DFT results

Calculations on 2H-molybdenum ditelluride (-0.5% uniaxial strain along [11-20]) with rev-vdW-DF2 yield a strain energy of 0.253 meV/atom and an axial stress under uniaxial loading (tensile positive) of -0.577 GPa.